DFT results

Within DFT (LDA), substitutional gallium on the silicon site (site 2 of 3) in monoclinic ordered Ge0.7Si0.3 (Cm) (site fraction 1/9) is found to have a substitution energy E_sub of 0.3 eV. Substitutional cadmium on the aluminum site in AlNb2C MAX phase (P6_3/mmc) (at a (0001) biaxial strain of -0.75% (ordered structure's axes), site fraction 1/8) was studied in DFT (PBE) (remark: doubtful), where its substitution energy E_sub equals 1.1 eV. Within DFT (PBE), substitutional calcium on the lithium site in orthorhombic ordered Na0.5Li0.5AgCl2 (Pmm2) (site fraction 1/4) (remark: doubtful: it includes the strain energy of another functional's geometry) is found to have a substitution energy E_sub of -0.5 eV. Substitutional antimony on the selenium site (next to 2 Pt and 1 Sn) in monoclinic PtSnS2Se2 (Pm) (site fraction 1/8) was studied in PBE+D3(BJ), where its substitution energy E_sub equals 0.6 eV. Substitutional indium on the tin site in trigonal SnSi2Ge3 (P3m1) (site fraction 1/4) was studied in DFT (LDA) (remark: doubtful: it includes the strain energy of another functional's geometry), where its substitution energy E_sub equals 0.1 eV. Within r²SCAN+D3(BJ)-ATM, substitutional tantalum on the hafnium site in orthorhombic PtHfS2Se2 (Imm2) (site fraction 1/4) (remark: doubtful: it includes the strain energy of another functional's geometry) is found to have a substitution energy E_sub of 1.8 eV. Substitutional bromine on the selenium site (site 2 of 4) in trigonal Hg3Cd3S2Se4 (P3m1) (site fraction 1/12) was studied in DFT (r2SCAN), where its substitution energy E_sub equals -0.1 eV. Within PET-OMat-S (machine-learned potential), Sr substituting for Ac in Ac2ZnPb (Fm-3m) (1 in 16) is found to have a substitution energy E_sub of -0.1 eV. Within DFT (LDA), substitutional chromium on the vanadium site in monoclinic VTiSi4 (P2_1/m) (site fraction 1/4) (remark: doubtful: it includes the strain energy of another functional's geometry) is found to have a substitution energy E_sub of 0.9 eV. Substitutional aluminum on the tin site (site 2 of 2) in monoclinic ordered Sn0.2Si0.8 (Cm) (site fraction 1/6) was studied in DFT (PBEsol), where its substitution energy E_sub equals 0.0 eV. Substitutional arsenic on the selenium site (next to 3 Pt) in trigonal PtSn2S4Se2 (P3m1) (site fraction 1/8) was studied in PBE+D3(BJ) (remark: doubtful), where its substitution energy E_sub equals 0.7 eV. Hg substituting for Ga in Cu2InGaSe4 (I-4) (1 in 4) was studied in MACE-MPA-0 (machine-learned potential), where its substitution energy E_sub equals 1.1 eV.